HSE06 gives B2 NiAl in Pm-3m (+1% uniaxial strain along [110]) a theoretical band gap of 0.0 eV. Experiment gives unstrained NiAl (CsCl structure, Pm-3m) a band gap of 0 eV (metallic, no gap).